{"formula": "zinc-blende ZnS", "sg": "F-43m", "xc": "HSE06", "a-axis lattice thermal conductivity at 300 K (BTE, HSE06) [W/m-K]": 35.43, "phononic thermal conductivity κ_ph parallel to the crystallographic b axis at 300 K from the BTE at the HSE06 level [W/m-K]": 35.43, "lattice thermal cond. κ_latt ∥ c (T = 300 K, HSE06, Boltzmann eq.) [W/m-K]": 35.43, "Λ at κ_cum/κ_L = 0.5 (HSE06 phonon BTE, 300 K) [nm]": 306.1, "mean phonon thermal conductivity κ_ph at 300 K for isotopically pure material (Boltzmann transport, HSE06) [W/m-K]": 39.48, "four-phonon scattering rate normalized to the total rate for heat-carrying phonons at 300 K (BTE at the HSE06 level) [%]": 17.5, "experiment": "thermal conductivity = 0.264 W/(cm K) (zincblende, 273 K), thermal conductivity = 27 W/(m K) (m-ZnS grade)"}
{"formula": "Zn2TiON2", "sg": "Cmc21", "xc": "HSE06", "a-axis lattice thermal conductivity at 300 K (BTE, HSE06) [W/m-K]": 3.90, "phononic thermal conductivity κ_ph parallel to the crystallographic b axis at 300 K from the BTE at the HSE06 level [W/m-K]": 4.17, "lattice thermal cond. κ_latt ∥ c (T = 300 K, HSE06, Boltzmann eq.) [W/m-K]": 7.00, "Λ at κ_cum/κ_L = 0.5 (HSE06 phonon BTE, 300 K) [nm]": 27.4, "mean phonon thermal conductivity κ_ph at 300 K for isotopically pure material (Boltzmann transport, HSE06) [W/m-K]": 5.10, "four-phonon scattering rate normalized to the total rate for heat-carrying phonons at 300 K (BTE at the HSE06 level) [%]": 19.9}
{"formula": "β′-LiNiPO4", "xc": "HSE06", "remark": "without scattering by spins", "a-axis lattice thermal conductivity at 300 K (BTE, HSE06) [W/m-K]": 7.80, "phononic thermal conductivity κ_ph parallel to the crystallographic b axis at 300 K from the BTE at the HSE06 level [W/m-K]": 8.33, "lattice thermal cond. κ_latt ∥ c (T = 300 K, HSE06, Boltzmann eq.) [W/m-K]": 8.47, "mean phonon thermal conductivity κ_ph at 300 K for isotopically pure material (Boltzmann transport, HSE06) [W/m-K]": 8.29, "lattice thermal conductivity (LTC) along the highest-LTC direction, HSE06-BTE, 300 K [W/m-K]": 8.47}
{"formula": "RuSi2", "sg": "Cmce", "xc": "HSE06", "a-axis lattice thermal conductivity at 300 K (BTE, HSE06) [W/m-K]": 23.77, "phononic thermal conductivity κ_ph parallel to the crystallographic b axis at 300 K from the BTE at the HSE06 level [W/m-K]": 22.07, "lattice thermal cond. κ_latt ∥ c (T = 300 K, HSE06, Boltzmann eq.) [W/m-K]": 20.95, "Λ at κ_cum/κ_L = 0.5 (HSE06 phonon BTE, 300 K) [nm]": 71.7, "mean phonon thermal conductivity κ_ph at 300 K for isotopically pure material (Boltzmann transport, HSE06) [W/m-K]": 23.48, "four-phonon scattering rate normalized to the total rate for heat-carrying phonons at 300 K (BTE at the HSE06 level) [%]": 1.5}
{"formula": "YMoO3", "sg": "Pnma", "xc": "HSE06", "remark": "without scattering by spins", "a-axis lattice thermal conductivity at 300 K (BTE, HSE06) [W/m-K]": 3.11, "phononic thermal conductivity κ_ph parallel to the crystallographic b axis at 300 K from the BTE at the HSE06 level [W/m-K]": 2.20, "lattice thermal cond. κ_latt ∥ c (T = 300 K, HSE06, Boltzmann eq.) [W/m-K]": 2.08, "mean phonon thermal conductivity κ_ph at 300 K for isotopically pure material (Boltzmann transport, HSE06) [W/m-K]": 2.48, "lattice thermal conductivity (LTC) along the highest-LTC direction, HSE06-BTE, 300 K [W/m-K]": 3.11}
{"formula": "MnZr2Se4", "sg": "C2/m", "xc": "HSE06", "remark": "without scattering by electrons or spins, k-mesh untested; metallic, and in good metals electrons carry most of the heat; the lattice part leaves out scattering by electrons, so may be too high", "a-axis lattice thermal conductivity at 300 K (BTE, HSE06) [W/m-K]": 1.65, "phononic thermal conductivity κ_ph parallel to the crystallographic b axis at 300 K from the BTE at the HSE06 level [W/m-K]": 2.58, "lattice thermal cond. κ_latt ∥ c (T = 300 K, HSE06, Boltzmann eq.) [W/m-K]": 1.55, "mean phonon thermal conductivity κ_ph at 300 K for isotopically pure material (Boltzmann transport, HSE06) [W/m-K]": 1.95, "lattice thermal conductivity (LTC) along the highest-LTC direction, HSE06-BTE, 300 K [W/m-K]": 2.58}
{"formula": "KYO2", "sg": "R-3m", "xc": "HSE06", "a-axis lattice thermal conductivity at 300 K (BTE, HSE06) [W/m-K]": 10.78, "phononic thermal conductivity κ_ph parallel to the crystallographic b axis at 300 K from the BTE at the HSE06 level [W/m-K]": 10.78, "lattice thermal cond. κ_latt ∥ c (T = 300 K, HSE06, Boltzmann eq.) [W/m-K]": 4.42, "Λ at κ_cum/κ_L = 0.5 (HSE06 phonon BTE, 300 K) [nm]": 17.1, "mean phonon thermal conductivity κ_ph at 300 K for isotopically pure material (Boltzmann transport, HSE06) [W/m-K]": 8.71, "four-phonon scattering rate normalized to the total rate for heat-carrying phonons at 300 K (BTE at the HSE06 level) [%]": 9.0}
{"formula": "CuNi2SeO6", "sg": "P1", "xc": "HSE06", "remark": "without scattering by spins", "a-axis lattice thermal conductivity at 300 K (BTE, HSE06) [W/m-K]": 8.43, "phononic thermal conductivity κ_ph parallel to the crystallographic b axis at 300 K from the BTE at the HSE06 level [W/m-K]": 7.23, "lattice thermal cond. κ_latt ∥ c (T = 300 K, HSE06, Boltzmann eq.) [W/m-K]": 7.73, "mean phonon thermal conductivity κ_ph at 300 K for isotopically pure material (Boltzmann transport, HSE06) [W/m-K]": 7.64, "lattice thermal conductivity (LTC) along the highest-LTC direction, HSE06-BTE, 300 K [W/m-K]": 8.62}